DFT results

At the PBEsol level, the (11-20) face of tungsten dinitride (WN2) (P6422) (6.8 Å thick layer) shows a WF of 5.2 eV.

According to TPSS, W_Zr (site 1 of 2) in ordered Hf0.5Zr0.375Ti0.125 (Pmn21) (site fraction 1/12) (remark: doubtful: it includes the strain energy of another functional's geometry) has a substitution energy of 1.3 eV.

At the optPBE-vdW level, S_Se in Ti3Se (P1) (site fraction 1/8) shows an electronic density of states near the Fermi level (within about 0.4 eV) of 0.901 states/eV per atom.

According to EV93, the ordered In0.8Al0.2As0.4Sb0.6(100) surface (Imm2) (4.4 Å thick layer) has an IP of 4.4 eV.

According to N12, Al2B2P3As (P3m1) (remark: doubtful: the gap is so narrow that the bands may be crossed or inverted) has a theoretical E_g^dir of 0.313 eV.

According to HSE06, Nb substituting for Ti in TiRh3 (Pm-3m) (1 in 8) has a substitution energy of 0.2 eV.

At the r²SCAN+D3(BJ) level, a free-standing 2D crystal of Pt3VS3Se5 (Cm) (1L) (remark: doubtful) shows an IP of 5.6 eV.

At the r2SCAN level, AlNb6Si2C3 (Cmcm) shows a formation energy referenced to the P63/mmc phases of Nb2AlC and Nb2SiC of 19.44 meV/atom.

According to r²SCAN+D3(BJ)-ATM, CuLaS2 (P21/c) has a theoretical largest energy gap near the Fermi level of 1.545 eV and a theoretical HOMO-LUMO gap of 1.545 eV.

At the HISS level, the (010) surface of InCdBr3 (Pnma) (8.1 Å film) shows a theoretical E_g^dir of 4.137 eV.

At the PET-OMat-S (machine-learned potential) level, the ZnCd2S3(010) surface (Pmn21) (12.1 Å thick layer) shows a surface energy per unit area of 0.4 J/m2.

According to LAK, Ag_i[0] in AgAu5Si (P4/mmm) (cell size N_atoms = 28) has an electronic density of states near the Fermi level (within about 0.4 eV) of 0.276 states/eV per atom.

At the GAM level, the Ga2MgGeO6(010) surface (C2/c) (10.4 Å thick layer) shows an IP of 7.4 eV.

According to r2SCAN, Ge_C in chromium gallium carbide MAX phase (P63/mmc) (site fraction 1/8) (remark: doubtful: the cells may be in different spin or electronic states, so their differences needn't come from the stated change) has an average nearest-neighbor distance at the 6-coordinate dopant site of 2.277 Å and a change in cell volume per atom of 11.35 %.

At the HSE06 level, Pd3Ba4 (I-43d) shows an electronic density of states near the Fermi level (within about 0.4 eV) of 0.488 states/eV per atom.

At the PET-MAD-S 1.6 (machine-learned potential) level, ordered In0.8Ga0.2Te (Immm) (remark: without LO-TO splitting) shows a highest optical phonon frequency at Γ of 120 cm^-1.

According to rVV10, a free-standing 2D crystal of Sb3AsS6 (Pmc21) (2 layers thick) has a theoretical bandgap of 0.8 eV.

At the MACE-MPA-0 (machine-learned potential) level, AuSrP (I-4m2) shows a heat of formation of -0.8 eV per atom.

At the MACE-MPA-0 (machine-learned potential) level, the CuRh3(11-20) surface (R-3m) (5.3 Å thick layer) shows a surface energy per unit area of 2.2 J/m2.

According to r2SCAN, the AuIrBa2Ge(110) surface (P4/nmm) (8.7 Å thick layer) (remark: doubtful: it includes the strain energy of another functional's geometry) has a surface energy per unit area of 0.6 J/m2.

At the HSE06 level, Sr4Zn (I4/mmm) shows a theoretical bandgap of 0.0 eV.

At the HSE06 level, NbTa4VC6 (P3m1) shows an electronic density of states near the Fermi level (within about 0.4 eV) of 0.278 states/eV per atom.

At the r2SCAN level, P_N (site 1 of 5) in Cr3Ti3CN5 (P3m1) (site fraction 1/20) (remark: not the ground state) shows an electronic density of states near the Fermi level (within about 0.4 eV) of 0.361 states/eV per atom and a max. atomic spin moment m_s of 2.616 Bohr magnetons.

At the EAM (force field) level, the Ag3Pd4(101) surface (I4/mmm) (8.3 Å thick layer) shows a surface energy per unit area of 1.4 J/m2.